First-principles data

Compound & System & Functional & Remark & Fermi contact coupling A_iso of ¹⁷O [MHz] & Smallest-magnitude ¹⁷O A-tensor principal component [MHz] & Intermediate-magnitude principal component of the oxygen-17 hyperfine interaction [MHz] & Principal ¹⁷O hyperfine coupling constant of largest magnitude [MHz] \\
\hline
glassy InGaZnO4 & O atom (neighbours Zn at 1.90 Å (which has 3 O), In at 2.05 Å (5 O), In at 2.23 Å (6 O); 2.97 Å from the defect) at an O vacancy (charge +1; the missing O was bonded to 1 Ga and 3 Zn; nearest metals Zn at 1.8 Å, Zn at 1.9 Å, Zn at 2.6 Å, Ga at 3.0 Å and In at 3.4 Å) & LAK on r2SCAN geometries & not checked against measurements; a learned potential made the glass; this form is never the stable one in HSE06 & -50.3 & -35.1 & -35.8 & -80.2 \\